We ran HSE06-D3(BJ) on the band of the O-H stretch of weakly hydrogen-bonded OH bonded to Si (one mode per cell) at the reacting site before the step O-HfCl3* + H2 → O-HfHCl2* + HCl (earlier: HfCl4 binds at O-H and loses Cl as HCl) on α-cristobalite SiO2(101) with 4.9 single silanols per nm² (1.6 nm² cell) (remark: not checked against measurements) and found that its infrared intensity (per cell, field normal to the surface) is 81 km/mol.